* CoRh [#187]: WC (remark: doubtful: it includes the strain energy of another functional's geometry) total-energy difference E − E(ordered P63/mmc) -8.554 meV per atom
* NbTa<sub>2</sub>N<sub>3</sub> [#187]: DFT (r2SCAN) (remark: doubtful: it includes the strain energy of another functional's geometry) total-energy difference E − E(ordered P63/mmc) 2.534 meV per atom
* WCrN<sub>2</sub> [#156], P3m1 order with 6% unlike pairs: MACE-MPA-0 (machine-learned potential) total-energy difference E − E(ordered P63/mmc) 30.21 meV per atom
* ordered Na<sub>0.5</sub>Li<sub>0.5</sub>Se [#164]: DFT-LDA total-energy difference E − E(ordered P63/mmc) -1.120 meV per atom
* LiNbS2 [P-3m1]: DFT (PBE) (remark: doubtful: it includes the strain energy of another functional's geometry) total-energy difference E − E(ordered P63/mmc) 291.1 meV per atom
* NaLiS2 [P3m1]: DFT (PBEsol) total-energy difference E − E(ordered P63/mmc) 17.42 meV per atom